Computed values

We ran r2SCAN+rVV10 on a surface Ge atom (bonded to 3 Ge, and to Si of the adsorbate; 0.3 Å below the adsorbate-free surface's top heavy atom; one of 3 alike) beside the adsorbed product of the step SiCl3* → SiCl2* + Cl* (earlier: Si2Cl6 dissociates at its bond to SiCl3; SiCl3 = trichlorosilyl) on bare (100)-oriented germanium surface with asymmetric dimers in a primitive (2×2) pattern (adsorbed at a surface density of 0.78 × 10¹⁴ per cm²) (remark: the product may have lower forms) and found that its smallest bonded Ge–Ge distance is 2.47 Å, its longest Ge-Ge bond distance is 2.58 Å and its d(Ge–Si_ads) is 2.49 Å.